c-boron nitride, pair made of a hydrogen interstitial defect and a nitrogen vacancy defect, charge +1, spin 1/2, about C3v symmetry, nucleus: B with 1 H at 1.22 Å and 3 N at 1.54 Å, 1.22 Å from the atom with the most spin | HSE06 (remark: in a test radical the isotropic part was over 25% off the all-electron value) | smallest-magnitude ¹¹B A-tensor principal component: 121 MHz | middle ¹¹B hyperfine tensor eigenvalue (ordered by magnitude): 121 MHz | principal ¹¹B hyperfine coupling constant with the largest absolute value: 179 MHz | core-polarization contribution to the ¹¹B isotropic hyperfine coupling constant: -21.7 MHz
SiH3SiH2 adsorbed on Ru(0001) precovered with 3.1 Me-amd per nm², 1.59 nm² cell, Me-amd: N,N'-dimethylacetamidinate | rev-vdW-DF2 (remark: an adsorbate has partly split) | shortest Si–Ru bond length between adsorbate and surface: 2.30 Å | shortest H–Ru bond length between adsorbate and surface: 1.68 Å | longest silicon-hydrogen bond length in the adsorbate: 1.86 Å | intra-adsorbate Si–Si bond length: 2.78 Å
cobalt atom replacing molybdenum next to a missing selenium atom in a free-standing 2H-MoSe2 monolayer | HSE06 (remark: a hybrid suits the metal reservoir poorly; a lower bound, as the guest's own compounds aren't counted; not checked against measurements) | defect formation energy in the neutral charge state, Mo-rich limit, hcp Co reference: 3.76 eV | defect formation energy in the neutral charge state, Se-rich limit, hcp Co reference: 2.60 eV
bare AlN(10-10), ordered monolayer of the phosphonic acid C10H6F17O3P (R-PO(OH)2 → RPO3H* + H*, R = 1H,1H,2H,2H-perfluorodecyl, H* on a surface anion) | r2SCAN+rVV10 on rev-vdW-DF2 geometries (remark: not checked against measurements; a small difference, which magnifies errors; at one density or more, protons moved, so the layer isn't quite the equation's product) | differential reaction energy per molecule from 2.16 to 2.59 molecules/nm² (negative = favorable): -6.2 eV | differential reaction energy per molecule from 2.59 to 3.24 molecules/nm² (negative = favorable): -9.0 eV
near-interfacial O_i defect in an a-La2O3/a-SiO2 stack, a-La2O3, 2.7 Å from interface 1, neighbours 2 La + 1 O at q = 0, 3 La + 1 Si at q = -2 | HSE06 (remark: one site in one model; a metastable level; this method missed its lab check; includes rebonding) | mass-weighted displacement ΔQ between charge states 0 and -1: 6.7 amu^½ Å
zinc(II) oxide (ZnO), pair made of a zinc vacancy defect and nitrogen incorporated on the oxygen sublattice, spin-polarized, total moment 2 μB at charge state -1 and 1 μB at charge state -2 | HSE06 (remark: one charge is never the lowest (negative U); such energies were too low in their lab check) | vertical emission energy for radiative capture of an electron by the defect in charge state -1: 0.19 eV | E_abs for electron photoemission to the conduction band from q = -2 (vertical): 1.77 eV | vertical optical emission energy, defect to valence band, charge -2 before capture: 0.78 eV | E_abs for hole photoemission to the valence band from q = -1 (vertical): 2.35 eV
monoclinic zirconium dioxide, pair made of silicon incorporated on the zirconium sublattice and carbon incorporated on the oxygen sublattice, lowest formation energy configuration for each q | HSE06 (remark: the supercell may bias an open shell's anisotropy; not checked against measurements) | thermodynamic transition level ε(+3/+2) relative to the valence band maximum at a hydrostatic volumetric strain of -1.5%: 2.750 eV | thermodynamic transition level ε(+3/+2) relative to the valence band maximum at a hydrostatic volumetric strain of +1.5%: 2.871 eV | CTL (+3/+2) referenced to the valence band edge, -2% in-plane biaxial strain on (001): 2.856 eV | CTL (+3/+2) referenced to the valence band edge, +2% in-plane biaxial strain on (001): 2.814 eV | Fermi level above EV at which the stable charge state changes between +3 and +2, at -1% strain under uniaxial stress along [100]: 2.831 eV | Fermi level above EV at which the stable charge state changes between +3 and +2, at +1% strain under uniaxial stress along [100]: 2.782 eV
bixbyite indium(III) oxide in Ia-3, no. 206, pair made of silicon incorporated on the indium sublattice and nitrogen incorporated on the oxygen sublattice, charge +4, C1 symmetry, atom: the defect's N, with 2 O and 1 Si as neighbours | r2SCAN (remark: the defect has a further local mode, which wasn't calculated) | Einstein frequency along the stiffest axis (all other atoms fixed): 854 cm⁻¹ | second-highest vibrational wavenumber from the single-atom partial Hessian (all other atoms frozen): 578 cm⁻¹ | Einstein wavenumber along the softest principal axis (all other atoms fixed): 524 cm⁻¹
non-crystalline MgAl2O4, one He atom, most favorable site in one cell, center to nearest glass atom 2.67 Å before insertion, shortest contact after insertion 2.69 Å for He–O | r2SCAN+rVV10 (remark: not checked against measurements; a learned potential made the glass) | gas insertion energy E_ins (w.r.t. the free gas, negative for binding): 0.03 eV | zero-point energy correction to the solution energy: 0.04 eV
m-hafnia, pair made of niobium incorporated on the hafnium sublattice and barium incorporated on the hafnium sublattice, charge -2, spin 1/2, about C1 symmetry, nucleus: O with 1 Nb at 1.92 Å, 1 Hf at 1.98 Å and 1 Ba at 2.37 Å, 1.92 Å from the atom with the most spin | PBEsol on HSE06 geometries | a_iso(¹⁷O): 1.69 MHz | axial component of the ¹⁷O hyperfine tensor, (A∥ − A_iso)/2: -1.31 MHz | CQ(¹⁷O): 2.47 MHz | net unpaired spin inside the atomic Voronoi polyhedron: 0.008 electrons
gas-phase dissociative electron attachment e⁻ + Si(tBu)Cl3 → Si(tBu)Cl2⁻ + Cl | CCSD(T)//ωB97X-D3(BJ) (remark: not checked against measurements) | 0 K thermochemical threshold energy: 2.51 eV
gaseous IrO(OH), name: hydroxooxoiridium | binary-encounter-Bethe (BEB) theory on G0W0 levels//ωB97X-D3(BJ) (remark: not checked against measurements) | total cross section for ionization by electron impact at 10 eV: 0.0717 Å² | total cross section for ionization by electron impact at 12 eV: 0.634 Å² | total cross section for ionization by electron impact at 15 eV: 1.67 Å² | total cross section for ionization by electron impact at 20 eV: 3.69 Å² | total cross section for ionization by electron impact at 30 eV: 6.45 Å² | total cross section for ionization by electron impact at 50 eV: 8.82 Å²
MoF5 + (CH3)2NNH2 → Mo(CH3N(CH3)NH)F4 + HF (protonolysis, gas phase) | transition-state theory with Eckart tunneling on PW6B95-D3(BJ)//ωB97X-D3(BJ) (remark: the same calculation in ωB97M-V missed its lab check on rates; overstated, as the saddle lies below the reactants) | log10 k at 100 °C (high-pressure limit, k in cm³ molecule⁻¹ s⁻¹): -9.5 | log10 k at 200 °C (high-pressure limit, k in cm³ molecule⁻¹ s⁻¹): -9.6 | log10 k at 300 °C (high-pressure limit, k in cm³ molecule⁻¹ s⁻¹): -10.3 | log10 k at 400 °C (high-pressure limit, k in cm³ molecule⁻¹ s⁻¹): -11.1
the reaction AlCl2F* → AlCl2* + F* on Al-terminated D023-ZrAl3(110) | r2SCAN+rVV10//rev-vdW-DF2 (remark: this method puts whole depositions too far uphill) | ΔrE for separately adsorbed species: 0.32 eV
near-interface V_O–H defect in the HfO2/GaN(0001) stack, 0.8 Å from the Ga-face GaN (0001) interface (interface 1) into the amorphous HfO2 | r2SCAN (remark: one site in one model; the passivant doesn't stay bonded at the defect; includes a wider rearrangement of the stack; the same calculation in HSE06 missed its lab check) | +3/+1 CTL relative to the GaN VBM: 0.83 eV
Si3Ge (P-4m2) with As on 0.521% of the Si sites (1.9×10²⁰ cm⁻³), ordered alloy, periodic array of neutral dopants, site beside 2 Si and 2 Ge, at the undoped r2SCAN lattice, site symmetry mm2, no spin-orbit coupling | LAK on r2SCAN geometries (remark: the same calculation in HSE06 missed its lab check; another form is close in energy, and other methods may prefer it) | m*_opt ∥ c (undoped host, rigid bands, same n): 0.315 m_e | optical effective mass normal to c of the undoped host at the same electron density in the rigid-band approximation: 0.557 m_e